Calculated properties

| formula | symmetry | case | lab value | theory | remark | result |
|---|---|---|---|---|---|---|
| atomic H adsorbate on Si-terminated PtSi(011), indexed with b < a < c, with a preadsorbed I density of 6.3 per nm² | - | 1.58 nm² cell | - | optB88-vdW//rev-vdW-DF2 | the same calculation in rev-vdW-DF2 missed its lab check on clean surfaces; the surface itself rearranges | H2(g)-referenced formation energy 0.09 eV; adsorption energy penalty vs. the clean surface (positive = weaker binding) 0.72 eV |
| sapphire (aluminium oxide) | - | Ir substituting for Al (Ir_Al), charge +3, spin 3/2, about C3 symmetry, nucleus: Ir with 6 O at 1.87 to 1.94 Å, part of the defect and with the most spin | - | HSE06 | transition-metal guests' couplings missed their lab check; much of the isotropic part may be the PAW potential's error; the PAW potential made test molecules' isotropic parts too large; the orbital term is left out, and may be large; the isotropic part lacks core polarization; in a test radical the isotropic part was over 25% off the all-electron value | A_iso(¹⁹³Ir) -71.6 MHz |
| aqueous Si–N hydrolysis (cluster: SiF3-N(CH3)SiH3, model for: SiCN, reagent: H2O, assisting species: H3PO4) | - | 3 further explicit waters, etchant at 1 mol/L, associative path | - | ωB97M-V/SMD//B3LYP-D4 | this method missed its lab check | complexation free energy at 25 °C (reactant complex minus separated reactants) 23.4 kJ mol⁻¹; first transition-state free energy referenced to the reactants at infinite separation (silicon–oxygen bond formation, 25 °C) 30.4 kJ mol⁻¹; Gibbs free energy of the first intermediate (adduct) relative to the separated reactants at 25 °C 13.0 kJ mol⁻¹; G(TS2, 2 H transfers) − G(separated reactants) at 25 °C 34.3 kJ mol⁻¹; ΔG(separated reactants → adduct Int2) at 25 °C -18.4 kJ mol⁻¹; Gibbs free energy of TS3 (Si-O bond formation) relative to the separated reactants at 25 °C -0.5 kJ mol⁻¹ |
| bare Mo(110) surface | - | band of the antisymmetric C-H stretch of CH3 bonded to Al and Mo (one mode per cell) at the reacting site after the step AlMe3 → AlMe2* + Me*, 1.1 nm² cell | - | rev-vdW-DF2 | such values missed their lab check in r2SCAN+rVV10; the product may have lower forms | harmonic frequency ω 2998 cm⁻¹ |
| monoclinic hafnium dioxide | - | Sn-Sn pair (Sn_Hf–Sn_Hf), charge -2, atom: O with 2 Sn at 1.98 to 2.17 Å and 1 Hf at 2.06 Å, 2.0 Å from the defect | - | PBEsol ΔSCF on r2SCAN geometries | such values missed their lab check | ΔEB(O 1s) relative to the same site in the perfect lattice -0.58 eV; O 1s core-level shift with respect to the site-averaged pristine bulk value -0.81 eV |
| B-niobia | C2/c, No. 15 | interstitial Pt atom (Pt_i) | - | HSE06 | a lower state may be missing; spin-orbit coupling matters here, and is left out; less sure for a partly filled d or f shell; a charge may not be stable; an unsure finite-size correction; the carriers may be the host's own; the host's gap is unsure; this method missed its lab check | E(5+/6+) - E_VBM 0.28 eV; E_CBM - E(5+/6+) 3.80 eV |
| Si-Si bond cleavage in Si(OH)3-SiH2SiH3 (a cluster model of silicon) by F⁻ in aqueous solution | - | 3 further explicit waters, etchant at 1 mol/L, associative path | - | B3LYP-D4/C-PCM | this method missed its lab check | ΔG at 25 °C from the lower to the upper of the two points defining the ωB97M-V barrier 51.6 kJ mol⁻¹ |
| As2Se3 in the amorphous state | - | reaction As-As + HF → As-F + H-As of one molecule with one As-As bond, at one 2.46 Å bond picked as typical, with the attacked As bonded to 2 Se and 1 As, and the leaving As to 2 Se and 1 As at angles of 88° and 105° to the bond, at the transition state | - | r2SCAN+rVV10 | a learned potential made the glass; the highest of 2 saddles | net atomic charge on the attacked As (Bader) 0.59 e; net Bader charge on the departing As 0.37 e; net Bader charge on the reacting molecule's F -0.71 e; Bader effective charge of the H atom that undergoes transfer 0.20 e |
| aqueous etch step in which H3PO4 breaks the Si-O bond of the Ti-silicate cluster Si(OH)3-OTi(OH)3 | - | 3 further explicit waters, etchant at 1 mol/L, associative path | - | ωB97M-V/SMD//B3LYP-D4 | this method missed its lab check; includes the metal's uptake of water; the metal may hold too few waters; forms with a further bridge, which can be much lower, were left out | complexation free energy at 25 °C (reactant complex minus separated reactants) -20.8 kJ mol⁻¹; first transition-state free energy referenced to the reactants at infinite separation (silicon–oxygen bond formation, 25 °C) 17.1 kJ mol⁻¹; free energy of the adduct intermediate relative to the isolated reactants at 25 °C 13.3 kJ mol⁻¹; G_rel(TS2) at 25 °C (Si–O bond rupture, isolated reactants = 0) 37.9 kJ mol⁻¹; product-complex free energy at 25 °C, referenced to the free reactants 0.4 kJ mol⁻¹ |
| Si(100)-(2×1), with one Cl on each dimer atom | - | O atom (in C4H12O4Ti; bonded to C and Ti, and to Si of the surface) of reacted Ti(OMe)4 (turned into C4H12ClO4Ti (with Cl from the slab, on Si)), coverage 0.85 per nm² | - | PBEsol ΔSCF on r2SCAN+rVV10 geometries | not checked against measurements; other products may be lower | core-level O 1s binding-energy shift (relative to O bonded to C and Ti in gaseous Ti(OMe)4) 0.80 eV |
| cyclo[C(CHCH2)CH(O)CHCHCH](ads) + O(ads) → cyclo[C(CHCH)CH(O)CHCHCH](ads) + OH(ads) on Rh(100) | - | - | - | optB88-vdW//rev-vdW-DF2 | not checked against measurements | reaction energy E_rxn, non-interacting separate adsorbates 0.02 eV |
| rhenium | P63/mmc, No. 194 | (11-20) cleavage, cut between atomic planes 1.38 Å apart | - | r2SCAN | in r2SCAN the structure is unstable, or nearly so, even before it's strained | surface broken bond density Db 56.3 per nm²; longitudinal modulus along the plane normal 644 GPa |
| product complex for the gas-phase ligand-exchange reaction Sn(CH3)2Cl2 + Al(CH3)3 → Sn(CH3)3Cl + Al(CH3)2Cl | - | singlet | - | ωB97X-D3(BJ) | - | r(Al–Cl) for the bond made in the reaction 2.17 Å; MBO of the Al–Cl bond that forms in the reaction 0.92 |
| rhombohedral Bi2Te3 | - | iridium substitutional on bismuth | - | HSE06 | - | nearest-neighbour Ir–Te distance, charge state 0 2.68 Å; Ir off-site displacement, q = 0 0.33 Å |
| gaseous LaCl2(OSiMe3) | - | name: dichloro(trimethylsiloxo)lanthanum | - | PBE0-D3(BJ)//ωB97X-D3(BJ) | not checked against measurements | first vertical ionization energy 9.58 eV; adiabatic IE 8.81 eV; EA (vertical) 1.08 eV; adiabatic electron affinity 1.16 eV; VDE of the anion 1.36 eV |
| H-terminated Ge(001)-(2×1) | - | reaction GeH3SiH3(g) + H* → SiH3* + GeH4(g) (exchange with a surface group; the molecule's Si atom gives one of its own H atoms to the leaving group, and takes the surface's) at a surface Ge atom, 2.56 nm² cell | - | r2SCAN+rVV10 | - | transition-state interatomic distance of the Si–Ge bond made in the reaction 3.28 Å; transition-state interatomic distance of the Si–H bond made in the reaction 2.31 Å; transition-state interatomic distance of the H–Ge bond made in the reaction 1.55 Å; TS bond length of the Si–Ge bond that is cleaved 3.45 Å; TS bond length of the Si–H bond that is cleaved 2.24 Å; TS bond length of the Ge–H bond that is cleaved 1.56 Å |
| zinc-blende Si0.5Ge0.5 | - | F-B pair (F_i–B_Si), an ordered alloy, charge -1, spin 1/2, about C3v symmetry, nucleus: F with 1 B at 1.43 Å, part of the defect, 2.2 Å from the atom with the most spin | - | PBEsol on HSE06 geometries | this charge is never the stable one; probably depends on the cell's size; in a test radical the isotropic part was over 25% off the all-electron value | a_iso(¹⁹F) 266 MHz; anisotropic ¹⁹F hyperfine constant b (A∥ = a + 2b) 14.6 MHz |
| pristine β-Si3N4(10-10) | - | C atom (bonded to 3 H and C; C-C 1.52 Å) of intact adsorbed ZnEt2, coverage 0.76 per nm² | - | HSE06 ΔSCF on r2SCAN+rVV10 geometries | its lab check passed, but had no case like this; at best metastable, as a reacted form is lower | EB(C 1s) (adsorbate-free surface E_vac = 0, calibrated to one experimental line) 289.97 eV |
| amorphous In-Ga-Zn oxide (In:Ga:Zn = 5:1:6) | - | O atom (bonded to 4 Zn; 3.32 Å from the defect) at an O vacancy (charge 0; the missing O was bonded to 1 In and 3 Zn; nearest metals In at 1.8 Å, Zn at 1.9 Å, Zn at 2.1 Å, Zn at 2.7 Å and Zn at 3.7 Å) | - | LAK on r2SCAN geometries | such values missed their lab check; a learned potential made the glass | NQCC C_Q for ¹⁷O 2.60 MHz |
| B1-phase Al0.75Sc0.25N with Mg occupying 8.33% and Si occupying 8.33% of cation sites | - | stress-free, one quasi-random Al28Sc12Si4Mg4N48 cell | - | r2SCAN | not checked against measurements | unit-cell dimension a 4.184 Å |
| cobalt metal | P63/mmc, No. 194 | (10-12) slab, unreconstructed, terrace ending in a close pair of planes, vicinal to (10-11), second lowest-energy edge termination in PBEsol, whose least coordinated atom is Co with 7 neighbours | Co (Fm-3m): mean surface energy = 2.282 J/m² (high temperature, near melting point) | RPBE on rescaled PBEsol geometries | not checked against measurements | surface energy per unit area 2.27 J m⁻² |
| In-doped Zn2SnO4 (P4122), 12.5% In_Zn, 3.1×10²¹ cm⁻³ | - | periodic array of neutral dopants, site beside 4 O, at the undoped r2SCAN lattice, site symmetry 2, no spin-orbit coupling | - | TASK on r2SCAN geometries | the same calculation in HSE06 missed its lab check; another form is close in energy, and other methods may prefer it | conductivity effective mass along c (pristine host, rigid-band model, same electron density) 0.599 mₑ; conductivity effective mass perpendicular to c (pristine host, rigid-band model, same electron density) 0.630 mₑ |
| amorphous 2:1:1 indium-gallium-zinc oxide | - | O atom (neighbours In at 2.09 Å (which has 5 O), In at 2.13 Å (4 O), In at 2.29 Å (6 O), In at 2.30 Å (6 O); 2.55 Å from the defect) at an O vacancy (charge +2; the missing O was bonded to 3 In; nearest metals In at 2.2 Å, In at 2.5 Å, Ga at 2.7 Å, Zn at 2.7 Å and Zn at 2.8 Å), 1 eV broadening, energy scale calibrated to ZnO's measured peak | - | r2SCAN with a full core hole | such values missed their lab check; a learned potential made the glass; includes a lasting rearrangement of the glass | leading-edge position of the O K-edge XAS at σ_abs = 0.25 Mb 531.28 eV; center of gravity of the O K-edge absorption from 528 to 548 eV 538.31 eV; energy of the 1st of 2 peaks in the oxygen K-edge X-ray absorption spectrum 532.5 eV; E_peak (O K-edge XAS, 2nd of 2 peaks) 538.7 eV |
| non-crystalline Ga-Zn oxide of metal composition Ga:Zn = 2:1 | - | Ga atom (bonded to 4 O at 1.81 to 1.94 Å) (the higher in coupling of 2 such), defect-free, quenched sample 7 | - | LAK on r2SCAN geometries | such values missed their lab check; a learned potential made the glass | ⁷¹Ga C_Q 21.2 MHz |
| the reaction Mo(N(CH3)2)2* → Mo(CH3NCH2)(N(CH3)2)* + H* on Si-terminated Mo5Si3(110) | - | - | - | optB88-vdW//rev-vdW-DF2 | this method puts whole depositions too far uphill | reaction energy E_rxn, non-interacting separate adsorbates -0.49 eV |
| HCHO on the Ru(0001) surface at a trimethylenemethane precoverage of 2.9 nm⁻² | - | 1.02 nm² cell, tmm: trimethylenemethane | - | optB88-vdW//rev-vdW-DF2 | the same calculation in rev-vdW-DF2 missed its lab check on clean surfaces | adsorption energy, with more negative values meaning stronger binding -0.97 eV; adsorption energy penalty vs. the clean surface (positive = weaker binding) 0.39 eV |
| aqueous cleavage of the Si-C bond of SiF3-CH2SiH3 (a cluster model of SiC or SiCO) by water (helped by ethylenediamine) | - | 3 further explicit waters, etchant at 1 mol/L, an alternative to the lowest path found, associative path | - | ωB97M-V/SMD//B3LYP-D4 | this method missed its lab check | largest free energy barrier at 25 °C measured from the reactants or any preceding minimum 137.7 kJ mol⁻¹ |
| low-cristobalite SiO2 (101) facet terminated by single silanols at 4.9/nm² | - | C atom (in C3H9O4Si; bonded to 3 H and O) of the adsorbed product of the step O-SiHMe(OEt)* + O3 → O-SiH(OEt)(OOOMe)* (earlier: SiHMe(OEt)2 binds at O-H and loses OEt as EtOH), coverage 0.61 per nm² | - | r2SCAN on r2SCAN+rVV10 geometries | the product may have lower forms | ground-state QTAIM charge of C 0.50 e; C Bader charge (core-hole state, incl. hole charge) -0.60 e; Bader electrons gained by the adsorbate upon core-hole creation (overestimates the charge transfer) 0.05 |
| amorphous In-Zn oxide (In:Zn = 1:2) | - | Zn atom (bonded to 4 O; 3.98 Å from the defect) at interstitial H (charge -1; as H on metal; nearest metals Zn at 1.6 Å, Zn at 1.7 Å, In at 2.8 Å, Zn at 2.8 Å and Zn at 3.3 Å) | - | HSE06 on r2SCAN geometries | such values missed their lab check; a learned potential made the glass; usually not the lowest form at this charge | C_Q (e²qQ/h) of ⁶⁷Zn -10.5 MHz |
| Al2SiO5 in the amorphous state | - | one Kr atom, at one cell's bottleneck, in a ring of 4 Al, 2 Si and 6 O atoms, centred 1.37 Å from the nearest atom of the undisturbed glass, closest contact Kr to Al 2.60 Å | - | r2SCAN on r2SCAN+rVV10 geometries | not checked against measurements; a learned potential made the glass; bonds of the glass change | overall permeation barrier along the optimal minimum-energy path (MEP) through the glass, referenced to the isolated gas species 4.99 eV; percolation barrier for diffusion through the glass, measured from the deepest site 4.28 eV |
| fluorinated (101) surface of anatase TiO2 carrying 5.2 terminal (singly bonded) and 5.2 bridging F per nm² | - | C atom (bonded to 3 H and C) of intact adsorbed acetic acid, coverage 0.86 per nm² | - | r2SCAN on r2SCAN+rVV10 geometries | - | ground-state QTAIM charge of C 0.01 e; C Bader charge (core-hole state, incl. hole charge) -1.13 e; Bader electrons gained by the adsorbate upon core-hole creation (overestimates the charge transfer) 0.13 |
| 6-cation-layer rutile (P42/mnm) TiO2(110) slab in vacuum | - | 2×1 cell, bare, doped with 1 Zr for Ti per 38 Å² cell, dopants in the middle layers | - | r2SCAN+rVV10 | not checked against measurements | average bond-vector change from doping in the 1-from-surface cation layer, both-face mean 0.01 Å; average bond-vector change from doping in the 2-from-surface cation layer, both-face mean 0.01 Å; average bond-vector change from doping in the 3-from-surface cation layer, both-face mean 0.05 Å |